DFT results

An In atom (bonded to 5 O at 2.07 to 2.29 Å) (the lower in coupling of 2 such) in amorphous In-Ga oxide (In:Ga = 3:1) (defect-free, quenched sample 2) was studied in r²SCAN with semicore states (remark: such values missed their lab check, which had only other elements; a learned potential made the glass), where its quadrupole coupling C_Q of ¹¹⁵In equals -190 MHz.

Within harmonic transition-state theory on optB88-vdW//rev-vdW-DF2, the elementary step N2H4* → NH2NH* + H* on Ru(0001) precovered with 1.3 cyclopentadienyl groups per nm² (surface cell area 1.59 nm²) (remark: the same calculation in rev-vdW-DF2 missed its lab check on clean surfaces' barriers; any barrier to entering the layer is left out) is found to have a log10 of the reaction probability per collision from the gas (300 °C, if the layer doesn't block it) of 0.0.

Within r2SCAN meta-GGA, an O atom (bonded to 3 In and 1 Zn; 3.20 Å from the defect) at an O vacancy (charge 0; the missing O was bonded to 1 In and 2 Ga; nearest metals Ga at 1.5 Å, Ga at 1.6 Å, In at 2.7 Å, Zn at 3.3 Å and In at 3.5 Å) in amorphous In-Ga-Zn oxide (In:Ga:Zn = 1:3:2) (remark: such values missed their lab check; a learned potential made the glass) is found to have a quadrupole coupling C_Q of ¹⁷O of -2.83 MHz and a field-gradient asymmetry η of 0.54.

Within r²SCAN+rVV10, a vacuum-separated ZrO2 (-111) slab containing 5 cation layers and constructed from the monoclinic structure (space group P21/c) (peroxo groups on both surfaces from 4 additional O per 44 Å² on each) (remark: not checked against measurements) is found to have a surface energy (mean of both faces, relative to the crystal and free O2 at 0 K) of 2.15 J/m², an energy relative to the bulk monoclinic (P21/c) phase and free O2 at 0 K of 594.7 meV per cation, an energy change from the bare film (per O added as a peroxide, taking up O2, negative if favorable) of 0.543 eV, a magnitude of the difference between its faces' vacuum levels of 0.00 eV and a change in ionisation energy from the bare film (from the bulk band edge, mean of both faces) of 1.65 eV.

P42/nmc-phase HfO2 with 12.5% Al and 6.25% Si cation substitution, compensated by vacancies on 3.12% of the O sites (σ = 0, single SQS configuration, Hf26Al4Si2O62) was studied in r²SCAN+rVV10 (remark: the tetragonal cell is distorted, and is tetragonal only on average), where its effective coordination number of O equals 2.7 and its mean bond length of O equals 2.010 Å.

A surface Ni atom (bonded to 6 Al and 4 Ni, and to 2 C of the adsorbate; level with the adsorbate-free surface's top heavy atom) beside intact adsorbed hexafluoroacetylacetone (enol) on bare (110) face of NiAl (at a coverage of 1.08/nm²) was studied in PBEsol ΔSCF on r²SCAN+rVV10 geometries (remark: its lab check passed, but had no case like this), where its core-level Ni 2p3/2 binding energy (from the Fermi level, calibrated to one measured line) equals 853.21 eV and its core-level Ni 2p3/2 binding-energy shift (relative to the substrate's own line) equals 0.34 eV.

a single Ru adatom on a coherently strained Nb bilayer on a substrate of Mo(110) was studied in r²SCAN+rVV10 (remark: the added element's arrangement is assumed), where its distance to the nearest Nb atom (at the easiest hop's saddle) equals 2.35 Å, its height above the clean surface's outermost atom (at the easiest hop's saddle) equals 1.77 Å, its Bader charge (at the easiest hop's saddle) equals -0.84 e and its magnitude of its Hirshfeld spin moment (at the easiest hop's saddle) equals 0.00 μB.

O_i in cubic titanium(IV) carbide (in the lowest-lying minimum on its diffusion path) was studied in DFT (PBEsol) (remark: not checked against measurements), where its lowest principal value of the elastic dipole (positive if it expands the crystal) equals 5.9 eV, its middle principal value of the elastic dipole (positive if it expands the crystal) equals 5.9 eV and its highest principal value of the elastic dipole (positive if it expands the crystal) equals 24.8 eV.

Within r2SCAN meta-GGA, an interstitial O2 molecule in amorphous In-Ga-Zn oxide (In:Ga:Zn = 2:1:1) (at a site beside a void where it rests at charge 0 as a triplet O2 molecule, with O bonded to Zn at 2.43 Å, and O bonded to no metal) (remark: a learned potential made the glass; not checked against measurements, and a related check on crystals missed; one site in one model; in a larger cell the conduction band may take its electrons) is found to have a transition level below conduction band (0/-1) of -0.09 eV and a transition level below conduction band (-1/-2) of 0.77 eV.

Within HSE06 hybrid DFT, V_O in a-In-Ga-O (In:Ga = 1:1) (mean over samples, EF = E_CBM, vs. ½O2) (remark: a learned potential made the glass; not checked against measurements) is found to have a formation energy at the most stable site (charge +2) of 1.92 eV and a formation energy at the most stable site (charge 0) of 2.42 eV.

The reaction O(surface) + Cl2(g) → 2 Cl(surface) + 1/2 O2(g) on previously adsorbate-free (110) face of rutile-structure SnO2 in which 2 chlorine atoms take the place of each of 1.6 oxygen atoms per nm² (1.29 nm² surface cell) was studied in r²SCAN+rVV10 (remark: not checked against measurements; sensitive to the slab's thickness), where its mean reaction energy (from zero up to this coverage) equals -1.79 eV.

Within r2SCAN meta-GGA, the Σ13 (431)[-111] symmetric tilt grain boundary in fluorite CoSi2 (remark: not checked against measurements) is found to have a grain boundary energy of 1.261 J/m² and an excess volume per area of 0.18 Å.

As on Ge's site next to As on Ge's site in diamond-cubic Ge in Fd-3m (at the measured lattice, charge 0) was studied in r2SCAN meta-GGA (remark: such values missed their lab check; one k-point can split like atoms by about 0.3 eV), where its initial-state Ge 2p binding-energy shift from the perfect crystal (mean over 3 atoms 2.7 Å from the defect's centre) equals 0.05 eV, its initial-state Ge 2p binding-energy shift from the perfect crystal (mean over 3 atoms 3.7 Å from the defect's centre) equals 0.17 eV, its initial-state Ge 2p binding-energy shift from the perfect crystal (mean over 3 atoms 4.4 Å from the defect's centre) equals -0.11 eV, its initial-state Ge 2p binding-energy shift from the perfect crystal (mean over 2 atoms 4.5 Å from the defect's centre) equals 0.04 eV and its initial-state Ge 2p binding-energy shift from the perfect crystal (mean over 3 atoms 5.0 Å from the defect's centre) equals -0.01 eV.

The reaction Co(HCOO)* → Co(HCOO)(g) at the added Co atom (originally bonded to 3 Co) on Co(0001) carrying one adatom (1.31 nm² surface cell) was studied in r²SCAN+rVV10 (remark: not checked against measurements; a state may be metastable), where its desorption energy of the etch product equals 4.51 eV.

Within rev-vdW-DF2, an ordered monolayer of the thiol C8H18S (R-SH → RS* + H*, R = octyl, H* on a surface anion) on bare wurtzite ZnO(10-10) (2.98 molecules per nm², 1 per cell) (remark: this kind of calculation missed its lab check; such changes were mostly too negative) is found to have a change in work function on coating (the step in the vacuum level, with no band bending) of -1.21 eV.

Within harmonic transition-state theory on rev-vdW-DF2, the surface reaction AlI3(ads) + ScI3(ads) → AlI4(ads) + ScI2(ads) on Al/Sc-terminated Al3Sc(111) (remark: this method missed its lab check on barriers; the barrier may be too low, as DFT didn't follow the whole path; only an estimate, as no saddle converged) is found to have a log10 of the forward rate constant in s⁻¹ (200 °C, per site at unit coverages) of -5.3, a log10 of the forward rate constant in s⁻¹ (300 °C, per site at unit coverages) of -2.1 and a log10 of the forward rate constant in s⁻¹ (400 °C, per site at unit coverages) of 0.2.

Within binary-encounter-Bethe (BEB) theory on Hartree-Fock orbitals with an ωB97M-V threshold, gaseous OsBr3 (name: osmium tribromide) (remark: not checked against measurements; Hartree-Fock's electronic state may differ from DFT's) is found to have a total electron-impact ionization cross section at 10 eV of 0.0785 Å², a total electron-impact ionization cross section at 12 eV of 0.465 Å², a total electron-impact ionization cross section at 15 eV of 2.74 Å², a total electron-impact ionization cross section at 20 eV of 6.84 Å², a total electron-impact ionization cross section at 30 eV of 11.8 Å² and a total electron-impact ionization cross section at 50 eV of 15.4 Å².

Within r²SCAN+rVV10, the reaction N-H* + Mo(MeCp)(CO)2(NO) → N-Mo(CO)2(NO)* + MeCpH (Mo(MeCp)(CO)2(NO) = dicarbonyl(methylcyclopentadienyl)(nitrosyl)molybdenum) at a full inhibitor layer of acetic acid (bound by AcOH + NH2* → C2H3O2* + NH3; 4.3 per nm²), less one molecule per cell, on amorphous Si3N4 with 4.3 NH2 and 4.3 NH per nm² (1.16 nm² cell) (remark: one patch of a glass that a learned potential made; the slab has a lower form) is found to have a Bader charge of the reacting N atom at the transition state of -1.71 e, a Bader charge of the reacting H atom at the transition state of 0.32 e, a Bader charge of the reacting Mo atom at the transition state of 1.71 e and a Bader charge of the reacting C atom at the transition state of -0.16 e.

The etch step (*O)SiF3 + CH3F(g) → *OCH3 + SiF4(g) (CH3F breaking the last Si-O back bond; once the site has reacted with 2 HF) on α-cristobalite SiO2 cut along the (101) plane and hydroxylated to 4.9 Q³ Si–OH groups per nm² (1.63 nm² surface cell) was studied in r²SCAN+rVV10 (remark: this method missed its lab check on barriers; a higher saddle may lie on the way; the saddle covers only a later part of the step), where its activation barrier (from the adsorbed state) equals 2.48 eV and its transition-state energy (relative to the separated reactants) equals 2.07 eV.

cyclo-[CH2CH2CH2CHCH] on Si-terminated Mo5Si3(110) was studied in detailed balance with unit sticking on rev-vdW-DF2 (remark: this method missed its lab check on binding energies), where its log10 of the desorption rate constant in s⁻¹ (200 °C) equals 2.4, its log10 of the desorption rate constant in s⁻¹ (300 °C) equals 5.2 and its log10 of the desorption rate constant in s⁻¹ (400 °C) equals 7.1.

A Ga atom (neighbours O at 1.83, 1.85, 1.85 and 1.92 Å; nearest metal Zn at 3.05 Å; 3.78 Å from the defect) at an O vacancy (charge +2; the missing O was bonded to 2 In, 1 Ga and 1 Zn; nearest metals Ga at 2.1 Å, In at 2.4 Å, Zn at 2.6 Å, In at 2.8 Å and Zn at 3.2 Å) in InGaZnO4 in the amorphous phase was studied in r²SCAN ΔSCF (remark: not checked against measurements; a learned potential made the glass; includes a lasting rearrangement of the glass; without the cell's charged background, about 0.2 eV higher per unit of positive charge), where its core-level Ga 2p binding-energy shift (relative to its element's mean in the defect-free film) equals 0.28 eV.

Within rev-vdW-DF2//r²SCAN+rVV10, the reaction Hf(OiPr)4 → Hf(OiPr)3* + OiPr* (Hf(OiPr)4 = tetraisopropoxohafnium) at a full inhibitor layer of butanethiol (bound by BuSH → C4H9* + S* + ½ H2; 2.7 per nm²), less one molecule per cell, on bare W(110) (1.48 nm² cell) (remark: not checked against measurements; the inhibitors move aside, over an unknown barrier) is found to have a reaction energy (from the separated reactants to the adsorbed products) of -1.08 eV.

Diffusion of interstitial arsenic in 3C-carborundum (path: the lowest for long-range travel, charge +1) was studied in r2SCAN meta-GGA (remark: a change of spin could lower the barrier; a rival form or path lies close; not checked against measurements), where its migration volume (positive if pressure raises the barrier) equals -6.2 Å³, its slope of the migration barrier with tensile biaxial strain in the (001) plane (minimum over orientations) equals 69 meV/%, its slope of the migration barrier with tensile biaxial strain in the (001) plane (maximum over orientations) equals 163 meV/%, its slope of the migration barrier with tensile strain under uniaxial stress along [110] (minimum over orientations) equals -51 meV/% and its slope of the migration barrier with tensile strain under uniaxial stress along [110] (maximum over orientations) equals 173 meV/%.

the gas-phase DEA channel CuCl(CO) + e⁻ → Cu(CO)⁻ (as loosely bound fragments) + Cl was studied in PBE0-D3(BJ)//ωB97X-D3(BJ) (remark: not checked against measurements; a ground state's spin is unsure), where its thermochemical threshold energy at 0 K equals 4.25 eV.

Within ωB97X-D3(BJ), the product complex (PC) of WCl5(g) + Si(NH2)3(g) → WCl4(g) + SiCl(NH2)3(g) (triplet; second reactant: a molecular model of a K centre, which is a threefold Si with an unpaired electron; surface modeled: silicon nitride) is found to have a W-Cl distance (bond that the reaction breaks) of 5.20 Å, a W-Cl Mayer bond order (bond that the reaction breaks) of 0.00, a Si-Cl distance (bond that the reaction forms) of 2.06 Å and a Si-Cl Mayer bond order (bond that the reaction forms) of 1.18.

The antiphase boundary with (110) as its boundary plane in cubic cobalt monoaluminide in Pm-3m (displacement vector 1/2[1-11], after lateral sliding from the ideal structure, 3% compressive strain normal to the plane, including work against that constant stress) was studied in PBEsol on r²SCAN geometries (remark: the same calculation in r2SCAN missed its lab check), where its fault energy equals 1292 mJ/m².

Within rev-vdW-DF2, AlH(acac) adsorbed on Al-terminated θ-CuAl2(001) (acac: acetylacetonate) (remark: this method missed its lab check; the surface itself rearranges) is found to have a formation energy (against Al(s), CH4(g), H2O(g) and H2(g)) of 2.22 eV.

Within HSE06 hybrid DFT, an H interstitial near the Al2O3/Al0.25Ga0.75N(0001) interface (4.6 Å into the Al0.25Ga0.75N from interface 1, the Ga face, (0001), of Al0.25Ga0.75N against Al2O3, bonded to 1 N at charge +1, bonded to 1 Al + 2 Ga at charge -1) (remark: one site in one model; the H stays a proton, with its electrons on the stack's own atoms; this method missed its lab check) is found to have an isotropic Ga-69 hyperfine coupling of the atom with the most spin (charge state 0) of 1897.1 MHz.

the SiH3⁻ + SiF2 fragmentation channel in DEA to gaseous Si(SiH3)F2 was studied in ωB97M-V//ωB97X-D3(BJ) (remark: not checked against measurements), where its thermochemical threshold energy at 0 K equals -0.40 eV.

Within B2GP-PLYP-D3(BJ)//ωB97X-D3(BJ), gaseous ReF3 (name: rhenium trifluoride) (remark: not checked against measurements) is found to have a vertical ionization energy of 9.02 eV, an adiabatic ionization energy of 8.94 eV, a vertical electron affinity of 0.94 eV, an adiabatic electron affinity of 1.88 eV and an anion vertical detachment energy of 2.27 eV.

Within ωB97M-V/SMD//B3LYP-D4, Ga–N bond cleavage in [Ga(OH)3–NH2]⁻ (a cluster model of GaN in alkaline solution) by aqueous HF2⁻ (3 additional explicit water molecules, 1 M etchant, pathway in which the metal first binds the incoming group) (remark: this method missed its lab check; continuum solvation is poor at so high a charge; the metal has fewer neighbors than in many solids, so may react far more easily than its film; the metal may hold too few waters; ωB97M-V's barriers on metals are below measured ones) is found to have a gas-phase electronic part of the Gibbs energy barrier at 25 °C of 19.4 kJ/mol, a continuum solvation part of the Gibbs energy barrier at 25 °C of 9.9 kJ/mol, a zero-point part of the Gibbs energy barrier at 25 °C of -8.0 kJ/mol, a thermal enthalpy part of the Gibbs energy barrier at 25 °C of 2.5 kJ/mol and an entropic (-TΔS) part of the Gibbs energy barrier at 25 °C of -7.9 kJ/mol.

Within rev-vdW-DF2, orthorhombic Rh2Si(100) surface in Pnma (outer planes as cut: Rh/Si/Si/Rh at depths of 0.0/0.3/0.7/1.0 Å, axes: 5.5 × 3.9 × 7.4 Å) (remark: not checked against measurements) is found to have a work function of 4.89 eV.